Calculated properties

| formula | symmetry | case | theory | average distance between the defect B atom and 3 neighboring N atoms [Å] |
|---|---|---|---|---|
| β-Si3N4 | P63/m | B on Si's site next to Si on N's site, charge +1, C1 symmetry | PBEsol at r2SCAN's lattice | 1.523 |